First-principles data

Crystal  Space group  Functional  Result
La2 O6 Pb1 Ti1  R-3  PBEsol  elastic modulus C13 42.93 GPa; elastic modulus C33 145.1 GPa; elastic modulus C44 32.14 GPa; polycrystalline Poisson's ratio ν (Hill average) 0.321; polycrystalline P-wave velocity 4.730 km/s; transverse sound velocity vt of the polycrystalline aggregate 2.429 km/s
TiGaB  P-6m2  PBEsol  elastic modulus C13 77.39 GPa; elastic modulus C33 255.3 GPa; elastic modulus C44 136.0 GPa; polycrystalline Poisson's ratio ν (Hill average) 0.236; polycrystalline P-wave velocity 7.249 km/s; transverse sound velocity vt of the polycrystalline aggregate 4.263 km/s
Cd3 Mg2 S3 Se2  R3m  BLYP  elastic modulus C13 31.79 GPa; elastic modulus C33 85.78 GPa; elastic modulus C44 15.19 GPa; polycrystalline Poisson's ratio ν (Hill average) 0.337; polycrystalline P-wave velocity 4.352 km/s; transverse sound velocity vt of the polycrystalline aggregate 2.157 km/s
MgGa2GeN4  I-42m  PBEsol  elastic modulus C13 142.2 GPa; elastic modulus C33 227.7 GPa; elastic modulus C44 140.8 GPa; polycrystalline Poisson's ratio ν (Hill average) 0.272; polycrystalline P-wave velocity 7.516 km/s; transverse sound velocity vt of the polycrystalline aggregate 4.204 km/s
B2 Ga1 N2 P1  I-4m2  PBEsol  elastic modulus C13 135.6 GPa; elastic modulus C33 414.9 GPa; elastic modulus C44 196.9 GPa; polycrystalline Poisson's ratio ν (Hill average) 0.194; Vickers hardness HV from an empirical formula 24.85 GPa; polycrystalline P-wave velocity 9.974 km/s
Y2C electride  R-3m  PBEsol  elastic modulus C13 21.76 GPa; elastic modulus C33 102.4 GPa; elastic modulus C44 11.65 GPa; polycrystalline Poisson's ratio ν (Hill average) 0.309; polycrystalline P-wave velocity 4.581 km/s; transverse sound velocity vt of the polycrystalline aggregate 2.408 km/s
Ge1 Na1 P1  P3m1  PBEsol  elastic modulus C13 15.98 GPa; elastic modulus C33 61.45 GPa; elastic modulus C44 15.32 GPa; polycrystalline Poisson's ratio ν (Hill average) 0.239; polycrystalline P-wave velocity 4.857 km/s; transverse sound velocity vt of the polycrystalline aggregate 2.845 km/s
Mg1 Sc1 Si2  P4/mmm  HSE06  elastic modulus C13 56.02 GPa; elastic modulus C33 198.3 GPa; elastic modulus C44 35.22 GPa; polycrystalline Poisson's ratio ν (Hill average) 0.308; polycrystalline P-wave velocity 6.597 km/s; transverse sound velocity vt of the polycrystalline aggregate 3.473 km/s
Zn2GaPN4  I-4  optPBE-vdW  elastic modulus C13 137.1 GPa; elastic modulus C33 252.8 GPa; elastic modulus C44 141.7 GPa; polycrystalline Poisson's ratio ν (Hill average) 0.258; polycrystalline P-wave velocity 7.545 km/s; transverse sound velocity vt of the polycrystalline aggregate 4.308 km/s
Mg1 S1 Se4 Zn4  R3m  PBEsol  elastic modulus C13 38.47 GPa; elastic modulus C33 114.7 GPa; elastic modulus C44 19.82 GPa; polycrystalline Poisson's ratio ν (Hill average) 0.324; polycrystalline P-wave velocity 4.521 km/s; transverse sound velocity vt of the polycrystalline aggregate 2.307 km/s
In2 Se5  I4/m  r2SCAN  elastic modulus C13 11.10 GPa; elastic modulus C33 81.74 GPa; elastic modulus C44 11.85 GPa; polycrystalline Poisson's ratio ν (Hill average) 0.196; polycrystalline P-wave velocity 2.935 km/s; transverse sound velocity vt of the polycrystalline aggregate 1.805 km/s
Co2 Mg1 Si2 Sr1  P-3m1  PBEsol  elastic modulus C13 34.96 GPa; elastic modulus C33 145.3 GPa; elastic modulus C44 48.54 GPa; maximum spin magnetic moment on a single atom 0.080 Bohr magnetons; polycrystalline Poisson's ratio ν (Hill average) 0.227; polycrystalline P-wave velocity 5.904 km/s
Ag4 Br5 Na1  I4/mmm  PBEsol  elastic modulus C13 32.35 GPa; elastic modulus C33 71.89 GPa; elastic modulus C44 7.69 GPa; polycrystalline Poisson's ratio ν (Hill average) 0.384; polycrystalline P-wave velocity 3.117 km/s; transverse sound velocity vt of the polycrystalline aggregate 1.353 km/s
CuAgCl2  P-4m2  AM05  elastic modulus C13 44.13 GPa; elastic modulus C33 58.66 GPa; elastic modulus C44 7.20 GPa; polycrystalline Poisson's ratio ν (Hill average) 0.430; polycrystalline P-wave velocity 3.382 km/s; transverse sound velocity vt of the polycrystalline aggregate 1.182 km/s
Bi1 Ga1 Pt2 Zr2  I-42d  PBEsol  elastic modulus C13 105.9 GPa; elastic modulus C33 201.6 GPa; elastic modulus C44 65.49 GPa; polycrystalline Poisson's ratio ν (Hill average) 0.317; polycrystalline P-wave velocity 4.372 km/s; transverse sound velocity vt of the polycrystalline aggregate 2.264 km/s
Al1 Cd1 Sb1 Se1  R3m  r2SCAN  elastic modulus C13 31.93 GPa; elastic modulus C33 100.9 GPa; elastic modulus C44 20.28 GPa; polycrystalline Poisson's ratio ν (Hill average) 0.304; polycrystalline P-wave velocity 4.176 km/s; transverse sound velocity vt of the polycrystalline aggregate 2.215 km/s
Au1 In1 O2  R-3m  PBEsol  elastic modulus C13 114.3 GPa; elastic modulus C33 339.4 GPa; elastic modulus C44 16.70 GPa; polycrystalline Poisson's ratio ν (Hill average) 0.383; polycrystalline P-wave velocity 4.311 km/s; transverse sound velocity vt of the polycrystalline aggregate 1.877 km/s
PtSe  P42/mmc  PBEsol  elastic modulus C13 114.8 GPa; elastic modulus C33 268.2 GPa; elastic modulus C44 17.83 GPa; polycrystalline Poisson's ratio ν (Hill average) 0.410; polycrystalline P-wave velocity 3.760 km/s; transverse sound velocity vt of the polycrystalline aggregate 1.470 km/s
Ti2CN4  P-3m1  PBEsol  elastic modulus C13 134.7 GPa; elastic modulus C33 382.9 GPa; elastic modulus C44 12.76 GPa; polycrystalline Poisson's ratio ν (Hill average) 0.428; polycrystalline P-wave velocity 7.674 km/s; transverse sound velocity vt of the polycrystalline aggregate 2.715 km/s
Co2 Mg1 Nb1  P4/mmm  PBEsol  elastic modulus C13 78.20 GPa; elastic modulus C33 144.1 GPa; elastic modulus C44 63.07 GPa; maximum spin magnetic moment on a single atom 0.378 Bohr magnetons; polycrystalline Poisson's ratio ν (Hill average) 0.292; polycrystalline P-wave velocity 5.423 km/s
Ca2 Sn1 Zn1  P4/mmm  PBEsol  elastic modulus C13 35.07 GPa; elastic modulus C33 54.32 GPa; elastic modulus C44 38.63 GPa; polycrystalline Poisson's ratio ν (Hill average) 0.250; polycrystalline P-wave velocity 4.105 km/s; transverse sound velocity vt of the polycrystalline aggregate 2.371 km/s
Cu2 Ge1 Ti1  P4/mmm  PBEsol  elastic modulus C13 112.4 GPa; elastic modulus C33 187.8 GPa; elastic modulus C44 73.47 GPa; free-carrier plasma energy averaged over all directions 4.337 eV; intraband plasma energy for polarisation parallel to the basal plane 4.509 eV; Drude ħω_p (c-axis component) 3.970 eV
Ba1 Pd2 Zn1  R-3m  PBEsol  elastic modulus C13 26.18 GPa; elastic modulus C33 88.56 GPa; elastic modulus C44 13.19 GPa; free-carrier plasma energy averaged over all directions 4.692 eV; intraband plasma energy for polarisation parallel to the basal plane 5.247 eV; direction-averaged ρλ 16.31 10⁻¹⁶ Ω m²
Al3As2Sb  P3m1  PBEsol+D3  elastic modulus C13 35.96 GPa; elastic modulus C33 130.9 GPa; elastic modulus C44 31.03 GPa; polycrystalline Poisson's ratio ν (Hill average) 0.274; Vickers hardness HV from an empirical formula 5.319 GPa; polycrystalline P-wave velocity 5.383 km/s